Computed values

| formula | case | method | remark | highest harmonic wavenumber of H [cm^-1] | net Bader charge of H [e] |
|---|---|---|---|---|---|
| H interstitial in amorphous InGaZnO4 (cooling rate 3 K/ps) | defect charge -1, H bridging two Zn at 1.64 and 1.76 Å, H to nearest O 2.54 Å | r2SCAN | a learned potential made the glass; this method's wavenumbers just missed their lab check | 1491 | -0.42 |